{"compound": "NaPdZr2F11", "space_group": "C2/m", "method": "r²SCAN and HSE06", "remark": "has imaginary modes", "high-frequency dielectric constant": 2.24, "index of refraction": 1.50, "birefringence δ": 0.017, "sub-gap reflectivity R": 0.040, "electronic polarizability [Å³ per formula unit]": 15.7, "highest polar LO phonon frequency [cm⁻¹]": 673}
{"compound": "YZn3P3", "space_group": "P6_3/mmc", "method": "DFT-r2SCAN", "remark": "has imaginary modes", "high-frequency dielectric constant": 11.8, "index of refraction": 3.43, "birefringence δ": 0.056, "sub-gap reflectivity R": 0.301, "electronic polarizability [Å³ per formula unit]": 25.2, "highest polar LO phonon frequency [cm⁻¹]": 372}
{"compound": "P2O5", "space_group": "Fdd2", "method": "DFT-r2SCAN", "high-frequency dielectric constant": 2.43, "ionic dielectric constant": 2.29, "index of refraction": 1.56, "birefringence δ": 0.045, "sub-gap reflectivity R": 0.048, "electronic polarizability [Å³ per formula unit]": 6.84, "observed": "refractive index = 1.545 (O-form, orthorhombic, at 589 nm, least principal value), size of the birefringence = 0.044 (orthorhombic (metastable))"}
{"compound": "HfGeO4", "space_group": "I4_1/a", "method": "DFT-HSE06", "high-frequency dielectric constant": 4.12, "index of refraction": 2.03, "birefringence δ": 0.053, "sub-gap reflectivity R": 0.116, "electronic polarizability [Å³ per formula unit]": 7.55}
{"compound": "C2H4Ba2F2O6S2", "space_group": "P2_1/c", "method": "r²SCAN and r²SCAN+rVV10", "high-frequency dielectric constant": 2.57, "ionic dielectric constant": 4.28, "index of refraction": 1.60, "birefringence δ": 0.036, "sub-gap reflectivity R": 0.053, "electronic polarizability [Å³ per formula unit]": 18.9}
{"compound": "MgZnSeS", "space_group": "P3m1", "method": "DFT-HSE06", "high-frequency dielectric constant": 4.73, "index of refraction": 2.17, "birefringence δ": 0.010, "sub-gap reflectivity R": 0.137, "electronic polarizability [Å³ per formula unit]": 12.0}
{"compound": "KTl2MoF6", "space_group": "Fm-3m", "method": "DFT-HSE06", "high-frequency dielectric constant": 2.65, "index of refraction": 1.63, "birefringence δ": 0.000, "sub-gap reflectivity R": 0.057, "electronic polarizability [Å³ per formula unit]": 15.7}
{"compound": "VIrSn", "space_group": "F-43m", "method": "DFT-HSE06", "high-frequency dielectric constant": 22.3, "index of refraction": 4.72, "birefringence δ": 0.000, "sub-gap reflectivity R": 0.423, "electronic polarizability [Å³ per formula unit]": 11.6}
{"compound": "Sr2RuIrO6", "space_group": "R-3", "method": "DFT-HSE06", "high-frequency dielectric constant": 14.5, "index of refraction": 3.81, "birefringence δ": 0.113, "sub-gap reflectivity R": 0.342, "electronic polarizability [Å³ per formula unit]": 23.9}
{"compound": "hexagonal LaBr3", "method": "r²SCAN and r²SCAN+rVV10", "high-frequency dielectric constant": 4.20, "ionic dielectric constant": 5.08, "index of refraction": 2.05, "birefringence δ": 0.090, "sub-gap reflectivity R": 0.118, "electronic polarizability [Å³ per formula unit]": 15.3, "observed": "LaBr3 (P63/m): refractive index = 2.05 (Ce-doped)"}
{"compound": "CuZnCoF6", "space_group": "C2/c", "method": "r²SCAN+U and HSE06", "high-frequency dielectric constant": 2.45, "ionic dielectric constant": 4.09, "index of refraction": 1.56, "birefringence δ": 0.044, "sub-gap reflectivity R": 0.048, "electronic polarizability [Å³ per formula unit]": 7.97}
{"compound": "Sn3As4", "space_group": "P-43m", "method": "DFT-HSE06", "high-frequency dielectric constant": 14.4, "index of refraction": 3.79, "birefringence δ": 0.000, "sub-gap reflectivity R": 0.339, "electronic polarizability [Å³ per formula unit]": 37.6}